Simulation summary

crystal & case & method & remark & result \\
\hline
NH$_2$/NH-terminated amorphous Si$_3$N$_4$ (4.3 NH$_2$/nm², 4.3 NH/nm²) & reaction NH2* + pyrrole → NC4H4* + NH3, 1.16 nm² cell & ωB97M-V//r2SCAN+rVV10 with a CCSD(T) cluster correction & r2SCAN+rVV10 missed its lab check on barriers; its edge-sharing tetrahedra may be unusually reactive; one patch of a glass that a learned potential made; the slab has a lower form & transition-state energy referenced to the reactants at infinite separation 0.81 eV \\
organosilicate glass (SiCOH) with one methyl group to three Si (modelled as Si30C10O55H30) & reaction Si-O + H2O → Si-OH + H-O of one molecule with one Si-O bond, at one 1.62 Å bond picked as typical, with the attacked Si bonded to 4 O, and the leaving O to 2 Si at an angle of 132° to the bond & PBE0-D3(BJ) on r2SCAN+rVV10 geometries & barely checked against measurements; the glass is a bond-switching model; probably about 0.2 eV too low, to judge by coupled cluster on molecules & ΔE‡ (relative to the separated gas molecule and glass) 1.54 eV; activation energy relative to the molecule's lowest-energy state next to the bond 1.97 eV \\
TiN(100) (clean surface) & reaction MoCl5 → MoCl4* + Cl* at a full inhibitor layer of ethanol (bound by EtOH → C2H5O* + ½ H2; 6.7 per nm²), less one molecule per cell,, 1.78 nm² cell & rev-vdW-DF2//r2SCAN+rVV10 & not checked against measurements; from a constrained structure, not a true saddle & transition-state energy referenced to the reactants at infinite separation -1.45 eV; energy barrier with respect to the adsorbed state 0.57 eV; E$_{TS}$(inhibited) − E$_{TS}$(uninhibited), each at its best site 3.38 eV \\
clean (110) facet of W & reaction MoCp2H2 → C10H11Mo* + H* (by C-H scission; MoCp2H2 = bis(cyclopentadienyl)dihydridomolybdenum) at a full inhibitor layer of (dimethylamino)trimethylsilane (bound by SiMe3(NMe2) → SiC5H14N* + ½ H2; 2.0 per nm²), 1.48 nm² cell & rev-vdW-DF2//r2SCAN+rVV10 & not checked against measurements; other bonds change too; the inhibitors move aside, over an unknown barrier; the top may be a constrained point on the way into the layer & transition-state energy referenced to the reactants at infinite separation 1.72 eV \\